Calculated properties

DFT (r2SCAN) predicts that Zn5Al2S8 (I-4m2) has a net spin moment of 0.0 μB/atom.